Computed values

With r2SCAN+rVV10, we obtain for AlO(NO3) (space group P2_1/c) a density of 2.61 g/cm³, an energy above competing phases of 81 meV/atom and a cohesive energy of 4.77 eV/atom.
Calculations on bismuth niobate (space group Cmcm) with r2SCAN+rVV10 yield a density of 7.26 g/cm³ and a cohesive energy of 5.77 eV/atom. Measurements on BiNbO4 (phase not stated) find a density of 7.297 g/cm³ (from XRD lattice parameters).
With r2SCAN+U+rVV10, we obtain for W2MoO7 (space group P2/c) a density of 8.19 g/cm³ and an energy above competing phases of 54 meV/atom.
With r2SCAN+rVV10, we obtain for Ag2Be2SnS5 (space group C2) a density of 4.39 g/cm³, an energy above competing phases of 96 meV/atom and a cohesive energy of 3.89 eV/atom.
Calculations on Bi4O5S (space group Pbcn) with r2SCAN+rVV10 yield a density of 8.77 g/cm³, an energy above competing phases of 31 meV/atom and a cohesive energy of 3.95 eV/atom.
With r2SCAN+rVV10, we obtain for In6As10O23 (space group Cm) a density of 5.58 g/cm³, an energy above competing phases of 50 meV/atom and a cohesive energy of 4.33 eV/atom.
Calculations on CaNb6Ga (space group Pmma) with r2SCAN meta-GGA yield a density of 6.97 g/cm³, an energy above competing phases of 46 meV/atom, a cohesive energy of 5.54 eV/atom and a states at Fermi level of 1.15 per eV per atom.
Calculations on NbRuS4 (space group R-3m) with r2SCAN+rVV10 yield a density of 4.72 g/cm³, an energy above competing phases of 245 meV/atom, a cohesive energy of 5.03 eV/atom and a states at Fermi level of 0.44 per eV per atom.
Calculations on Ti2SiN4 (space group P21/c) with r2SCAN meta-GGA yield a density of 3.77 g/cm³, an energy above competing phases of 67 meV/atom, a cohesive energy of 6.24 eV/atom and a states at Fermi level of 0.23 per eV per atom.
Calculations on CaY3H6 (space group R-3m) with r2SCANh yield a density of 3.62 g/cm³ and an energy above competing phases of 57 meV/atom.
Calculations on V12Fe5B2 (space group Amm2) with r2SCAN meta-GGA yield a density of 6.65 g/cm³, an energy above competing phases of 17 meV/atom, a cohesive energy of 5.09 eV/atom and a states at Fermi level of 0.53 per eV per atom.
Calculations on RbAgSnBi2 (space group P2) with r2SCAN meta-GGA yield a density of 7.34 g/cm³, an energy above competing phases of 58 meV/atom, a cohesive energy of 2.45 eV/atom and a states at Fermi level of 0.29 per eV per atom.
With r2SCAN+rVV10, we obtain for ScBi3As4 (space group Pc) a density of 7.67 g/cm³, an energy above competing phases of 46 meV/atom, a cohesive energy of 3.40 eV/atom and a states at Fermi level of 0.11 per eV per atom.
Calculations on Sc2Mn3Co (space group P6_3/mmc) (NSP calculation) with r2SCAN meta-GGA yield a density of 6.46 g/cm³, a cohesive energy of 3.66 eV/atom and a states at Fermi level of 0.793 per eV per atom.
With r2SCAN meta-GGA, we obtain for MnCo2Ir (space group P4/mmm) a density of 11.91 g/cm³, an energy above competing phases of 142 meV/atom, a cohesive energy of 5.04 eV/atom and a states at Fermi level of 0.53 per eV per atom.
Calculations on Ra2Ba3AuSb3 (space group P6_3/mcm) with r2SCAN meta-GGA yield a density of 6.41 g/cm³, an energy above competing phases of 2 meV/atom and a cohesive energy of 3.41 eV/atom.
Calculations on Au4Bi2S (space group Pm) with r2SCAN+rVV10 yield a density of 12.96 g/cm³, an energy above competing phases of 45 meV/atom, a cohesive energy of 3.41 eV/atom and a states at Fermi level of 0.23 per eV per atom.
Calculations on ZnRuF7 (space group C2/m) with r2SCAN+rVV10 yield a density of 4.42 g/cm³, an energy above competing phases of 6 meV/atom and a cohesive energy of 3.78 eV/atom.
With r2SCAN meta-GGA, we obtain for WMo2N6 (space group Cmcm) a density of 8.96 g/cm³, an energy above competing phases of 74 meV/atom and a cohesive energy of 5.72 eV/atom.
With r2SCAN+rVV10, we obtain for Ba4ZrTi3(BO3)8 (space group R-3c) a density of 4.29 g/cm³, an energy above competing phases of 10 meV/atom and a cohesive energy of 6.83 eV/atom.
Calculations on ZrZn5 (space group P6/mmm) with r2SCAN meta-GGA yield a density of 7.53 g/cm³, a cohesive energy of 2.37 eV/atom and a states at Fermi level of 0.33 per eV per atom.
With r2SCAN meta-GGA, we obtain for MgVO2 (space group P2/c) a density of 4.67 g/cm³, an energy above competing phases of 20 meV/atom and a cohesive energy of 5.61 eV/atom.
Calculations on RaAt2 (space group Fm-3m) with r2SCAN meta-GGA yield a density of 6.47 g/cm³ and an energy above competing phases of 12 meV/atom.
Calculations on La5In3 (space group P63/mcm) with r2SCAN meta-GGA yield a density of 6.22 g/cm³, an energy above competing phases of 64 meV/atom, a cohesive energy of 3.84 eV/atom and a states at Fermi level of 1.14 per eV per atom.